First-principles data

formula, case, method, remark, ⁶⁷Zn isotropic hf coupling [MHz], zinc-67 principal hyperfine parameter A of smallest magnitude [MHz], intermediate-magnitude ⁶⁷Zn A-tensor principal component [MHz], principal ⁶⁷Zn hyperfine coupling constant of largest magnitude [MHz]
a-In–Ga–Zn–O with cation ratio In:Ga:Zn = 1:1:2, "Zn atom (neighbours O at 1.94, 1.99, 2.07 and 2.08 Å; H at 1.86 Å; nearest metal Zn at 2.90 Å; 1.86 Å from the defect) at an O vacancy holding two H (charge +1; as two H on metals; the missing O was bonded to 1 Ga and 2 Zn; nearest metals Ga at 1.9 Å, Zn at 2.0 Å, Zn at 2.2 Å, Zn at 3.2 Å and Ga at 3.3 Å)", r2SCAN, a learned potential made the glass; the structure isn't a minimum in HSE06; the isotropic part lacks core polarization; this form is never the stable one in HSE06, -30.4, -18.4, -33.6, -39.1
a-In–Ga–Zn–O with cation ratio In:Ga:Zn = 2:1:1, "Zn atom (neighbours O at 1.92, 1.95, 2.06 and 2.07 Å; H at 1.90 Å; nearest metal Zn at 3.04 Å; 1.9 Å from the defect) at interstitial H (charge 0; as H on metal; nearest metals Zn at 1.8 Å, Zn at 1.9 Å, In at 2.0 Å, Zn at 2.4 Å and Ga at 3.2 Å)", r2SCAN, a learned potential made the glass; the isotropic part lacks core polarization; this form is never the stable one in HSE06, -16.8, -9.6, -16.6, -24.2
a-In–Ga–Zn–O with cation ratio In:Ga:Zn = 1:4:1, "Zn atom (neighbours O at 1.89, 1.95, 2.07, 2.21 and 2.43 Å; H at 2.04 Å; nearest metal Ga at 2.81 Å; 2.04 Å from the defect) at interstitial H (charge 0; as H on metal; nearest metals Zn at 2.0 Å, Ga at 2.1 Å, Ga at 2.6 Å, Ga at 2.9 Å and Ga at 3.2 Å)", LAK on r2SCAN geometries, a learned potential made the glass; the isotropic part lacks core polarization; this form is never the stable one in HSE06, -32.9, -23.7, -33.0, -42.2
low-density amorphous structure of InGaZnO4 at 5.24 grams per cubic centimetre, "Zn atom (neighbours O at 1.87, 1.88 and 1.94 Å; nearest metal Ga at 2.68 Å; 2.35 Å from the defect) at an O vacancy (charge +1; the missing O was bonded to 1 In, 1 Ga and 1 Zn; nearest metals Ga at 1.6 Å, Zn at 2.4 Å, In at 3.3 Å, Zn at 3.3 Å and Zn at 3.4 Å)", LAK on r2SCAN geometries, not checked against measurements; a learned potential made the glass; the isotropic part lacks core polarization; this form is never the stable one in HSE06, -0.9, -4.3, -5.2, 6.7
amorphous In-Zn oxide (In:Zn = 1:1), "Zn atom (neighbours O at 1.90, 2.01, 2.02 and 2.05 Å; nearest metal In at 2.97 Å; 4.91 Å from the defect) at an O vacancy (charge +1; the missing O was bonded to 1 In and 3 Zn; nearest metals In at 1.7 Å, Zn at 2.2 Å, Zn at 2.4 Å, Zn at 2.9 Å and Zn at 3.3 Å)", HSE06 on r2SCAN geometries, not checked against measurements; a learned potential made the glass; it may ionize in a larger cell; the isotropic part lacks core polarization; this form is never the stable one in HSE06, 9.2, 8.5, 8.7, 10.5
"gallium zinc oxide (amorphous, 1 Ga per 1 Zn)", "Zn atom (neighbours O at 1.92, 1.92 and 2.00 Å; nearest metal Ga at 2.68 Å; 1.82 Å from the defect) at an O vacancy (charge +1; the missing O was bonded to 1 Ga and 2 Zn; nearest metals Ga at 1.6 Å, Zn at 1.8 Å, Zn at 2.3 Å, Ga at 3.1 Å and Ga at 3.5 Å)", r2SCAN, not checked against measurements; a learned potential made the glass; the isotropic part lacks core polarization; this form is never the stable one in HSE06, 75.0, 63.0, 69.0, 94.0
amorphous In-Ga-Zn oxide (In:Ga:Zn = 1:3:2), "Zn atom (neighbours O at 1.92, 1.94 and 2.05 Å; nearest metal Ga at 2.70 Å; 2.34 Å from the defect) at an O vacancy (charge +1; the missing O was bonded to 1 In, 1 Ga and 1 Zn; nearest metals In at 2.3 Å, Zn at 2.3 Å, Ga at 2.6 Å, Zn at 3.2 Å and Ga at 3.6 Å)", LAK on r2SCAN geometries, not checked against measurements; a learned potential made the glass; it may ionize in a larger cell; the isotropic part lacks core polarization; this form is never the stable one in HSE06, 188, 181, 182, 202
amorphous Ga-Zn oxide (Ga:Zn = 1:5), "Zn atom (neighbours O at 1.92, 1.95 and 1.96 Å; nearest metal Zn at 2.53 Å; 2.18 Å from the defect) with the most spin in its sphere at an O vacancy (charge +1; the missing O was bonded to 5 Zn; nearest metals Zn at 2.2 Å, Zn at 2.2 Å, Zn at 2.3 Å, Zn at 2.4 Å and Zn at 2.7 Å)", r2SCAN, not checked against measurements; a learned potential made the glass; it may ionize in a larger cell; the isotropic part lacks core polarization; this form is never the stable one in HSE06, 231, 220, 224, 249
amorphous In-Zn oxide (In:Zn = 1:5), "Zn atom (neighbours O at 1.90, 2.04 and 2.20 Å; nearest metal Zn at 2.71 Å; 1.8 Å from the defect) with the most spin in its sphere at an O vacancy (charge +1; the missing O was bonded to 4 Zn; nearest metals Zn at 1.8 Å, Zn at 2.1 Å, Zn at 2.3 Å, Zn at 2.6 Å and Zn at 3.6 Å)", r2SCAN, not checked against measurements; a learned potential made the glass; it may ionize in a larger cell; the isotropic part lacks core polarization; this form is never the stable one in HSE06, 263, 255, 256, 278
a-In–Ga–Zn–O with cation ratio In:Ga:Zn = 1:3:6, "Zn atom (neighbours O at 1.94, 1.95, 1.98 and 2.18 Å; nearest metal Ga at 2.78 Å; 2.96 Å from the defect) at interstitial H (charge 0; as H on metal; nearest metals Zn at 1.8 Å, Ga at 2.8 Å, Zn at 2.9 Å, Zn at 3.0 Å and Zn at 3.2 Å)", r2SCAN, a learned potential made the glass; the structure isn't a minimum in HSE06; the isotropic part lacks core polarization; this form is never the stable one in HSE06, -5.3, -5.2, -5.3, -5.3
amorphous In-Ga-Zn oxide (In:Ga:Zn = 5:1:3), "Zn atom (neighbours O at 1.89, 1.90 and 1.91 Å; nearest metal In at 3.15 Å; 2.27 Å from the defect) at an O vacancy (charge +1; the missing O was bonded to 2 In, 1 Ga and 1 Zn; nearest metals In at 2.1 Å, Zn at 2.3 Å, In at 2.6 Å, In at 3.2 Å and Ga at 3.2 Å)", HSE06 on r2SCAN geometries, not checked against measurements; a learned potential made the glass; it may ionize in a larger cell; the isotropic part lacks core polarization; this form is never the stable one in HSE06, 27.5, 23.8, 24.4, 34.2
amorphous Ga-Zn oxide (Ga:Zn = 1:2), "Zn atom (neighbours O at 1.87, 1.96, 2.02 and 2.05 Å; nearest metal Zn at 2.76 Å; 4.53 Å from the defect) at an O vacancy (charge +1; the missing O was bonded to 1 Ga and 3 Zn; nearest metals Zn at 1.6 Å, Zn at 1.9 Å, Zn at 2.2 Å, Ga at 3.2 Å and Zn at 3.2 Å)", LAK on r2SCAN geometries, not checked against measurements; a learned potential made the glass; the isotropic part lacks core polarization; this form is never the stable one in HSE06, 19.8, 18.9, 19.2, 21.2
"indium zinc oxide (amorphous, 2 In per 1 Zn)", "Zn atom (neighbours O at 1.90, 1.94, 1.95 and 2.07 Å; nearest metal In at 2.97 Å; 4.34 Å from the defect) at interstitial H (charge 0; as H on metal; nearest metals Zn at 1.7 Å, In at 2.1 Å, Zn at 3.0 Å, Zn at 3.3 Å and In at 3.4 Å)", LAK on r2SCAN geometries, a learned potential made the glass; the structure isn't a minimum in HSE06; the isotropic part lacks core polarization; this form is never the stable one in HSE06, -0.5, -2.9, -4.8, 6.3
a-In–Ga–Zn–O with cation ratio In:Ga:Zn = 2:1:3, "Zn atom (neighbours O at 1.91, 1.97 and 2.00 Å; nearest metal Zn at 2.86 Å; 2.16 Å from the defect) at an O vacancy (charge +1; the missing O was bonded to 1 In, 1 Ga and 2 Zn; nearest metals Ga at 1.8 Å, Zn at 2.2 Å, Zn at 2.3 Å, In at 2.5 Å and Zn at 3.5 Å)", r2SCAN, not checked against measurements; a learned potential made the glass; the isotropic part lacks core polarization; this form is never the stable one in HSE06, 25.3, 21.9, 23.0, 30.9
a-In–Ga–Zn–O with cation ratio In:Ga:Zn = 3:1:2, "Zn atom (neighbours O at 1.83, 1.89 and 2.00 Å; H at 1.69 Å; nearest metal Zn at 2.65 Å; 1.69 Å from the defect) at an O vacancy holding two H (charge +1; as two H on metals; the missing O was bonded to 2 In, 1 Ga and 1 Zn; nearest metals In at 2.1 Å, In at 2.1 Å, Ga at 2.3 Å, Zn at 2.8 Å and Ga at 3.3 Å)", HSE06 on r2SCAN geometries, a learned potential made the glass; the isotropic part lacks core polarization; this form is never the stable one in HSE06, -68.7, -48.1, -68.6, -89.2
a-In–Ga–Zn–O with cation ratio In:Ga:Zn = 1:1:4, "Zn atom (neighbours O at 1.94, 1.95 and 2.06 Å; nearest metal Zn at 2.71 Å; 1.71 Å from the defect) at an O vacancy (charge +1; the missing O was bonded to 1 In and 2 Zn; nearest metals Zn at 1.6 Å, Zn at 1.7 Å, Zn at 2.7 Å, In at 3.0 Å and In at 3.1 Å)", r2SCAN, not checked against measurements; a learned potential made the glass; it may ionize in a larger cell; the isotropic part lacks core polarization; this form is never the stable one in HSE06, 228, 216, 222, 245